Simulation summary

B2GP-PLYP-D3(BJ)//ωB97X-D3(BJ) predicts that the gas-phase ion-pair formation e⁻ + Sb(OEt)3 → Sb(OEt)2⁻ + OEt⁺ (rearranged) + e⁻ (remark: not checked against measurements) has a minimum energy thermochemically required for the reaction at 0 K of 8.39 eV.
r2SCAN-D4//ωB97X-D3(BJ) gives the gas-phase dissociative ionization e⁻ + Nb(O)H → NbH + O⁺ + 2 e⁻ (remark: not checked against measurements) a minimum energy thermochemically required for the reaction at 0 K of 21.29 eV.
B2GP-PLYP-D3(BJ)//ωB97X-D3(BJ) gives the gas-phase dissociative ionization e⁻ + EtCHO → CH2CH2CHO⁺ (much stretched) + H + 2 e⁻ (parent molecule: propanal) (remark: this method's mean absolute error is over its lab check's limit; DFT may falsely share the charge between the ion's pieces) a minimum energy thermochemically required for the reaction at 0 K of 12.30 eV.
B2GP-PLYP-D3(BJ)//ωB97X-D3(BJ) gives the gas-phase dissociative electron attachment e⁻ + GeH(CF3) → GeH + CF3⁻ (remark: not checked against measurements) a minimum energy thermochemically required for the reaction at 0 K of 0.99 eV.
CCSD(T)//ωB97X-D3(BJ) gives the gas-phase reaction e + As(OH)₂ → OH⁺ + As(OH) + 2e (remark: not checked against measurements) a minimum energy thermochemically required for the reaction at 0 K of 16.44 eV.
r2SCAN-D4//ωB97X-D3(BJ) gives the gas-phase ion-pair formation e⁻ + InMe(tBu) → In(tBu)⁺ + CH3⁻ + e⁻ (remark: not checked against measurements) a minimum energy thermochemically required for the reaction at 0 K of 7.53 eV.
B2GP-PLYP-D3(BJ)//ωB97X-D3(BJ) gives the gas-phase electron-impact dissociative ionization e + MnI(CO)₅ → Mn(CO)₅⁺ + I + 2e (remark: not checked against measurements) a minimum energy thermochemically required for the reaction at 0 K of 10.25 eV.
CCSD(T)//ωB97X-D3(BJ) predicts that the gas-phase dissociative ionization e⁻ + TiMeCl → TiMe⁺ + Cl + 2 e⁻ (remark: not checked against measurements) has a minimum energy thermochemically required for the reaction at 0 K of 11.46 eV.
r2SCAN-D4//ωB97X-D3(BJ) gives the gas-phase dissociative ionization e⁻ + mmp → CH3OCH2C(CH3)2⁺ + O + 2 e⁻ (parent molecule: 1-methoxy-2-methyl-2-propoxyl radical) (remark: not checked against measurements) a minimum energy thermochemically required for the reaction at 0 K of 10.66 eV.
B2GP-PLYP-D3(BJ)//ωB97X-D3(BJ) predicts that the gas-phase dissociative electron attachment e⁻ + SbCl2(SMe) → SbCl(SMe)⁻ + Cl (remark: not checked against measurements) has a minimum energy thermochemically required for the reaction at 0 K of 1.53 eV.
r2SCAN-D4//ωB97X-D3(BJ) gives the gas-phase ion-pair formation e⁻ + Et2S2 → CH3CHSSCH2CH3⁺ + H⁻ + e⁻ (parent molecule: diethyl disulfide) (remark: not checked against measurements) a minimum energy thermochemically required for the reaction at 0 K of 9.51 eV.
PBE0-D3(BJ)//ωB97X-D3(BJ) predicts that electron-impact ion-pair formation of Ir⁺ and H⁻ from gas-phase IrH (remark: not checked against measurements; includes a large, rough spin-orbit shift; a ground state's spin is unsure) has a minimum energy thermochemically required for the reaction at 0 K of 11.24 eV.
r2SCAN-D4//ωB97X-D3(BJ) gives the gas-phase dissociative ionization e⁻ + W(tBu)Cl5 → W(tBu)Cl4⁺ + Cl + 2 e⁻ (remark: not checked against measurements; a ground state's spin is unsure) a minimum energy thermochemically required for the reaction at 0 K of 9.78 eV.
B2GP-PLYP-D3(BJ)//ωB97X-D3(BJ) gives the gas-phase dissociative ionization e⁻ + GaMe2Br → GaMeBr⁺ + CH3 + 2 e⁻ (remark: not checked against measurements) a minimum energy thermochemically required for the reaction at 0 K of 9.94 eV.
r2SCAN-D4//ωB97X-D3(BJ) gives the gas-phase ion-pair formation e⁻ + Me2C=CH2 → CH3C(CH2)2⁺ + H⁻ + e⁻ (parent molecule: isobutene) (remark: not checked against measurements) a minimum energy thermochemically required for the reaction at 0 K of 10.87 eV.
B2GP-PLYP-D3(BJ)//ωB97X-D3(BJ) predicts that the gas-phase dissociative electron attachment e⁻ + SiHF → SiH⁻ + F (remark: not checked against measurements) has a minimum energy thermochemically required for the reaction at 0 K of 4.96 eV.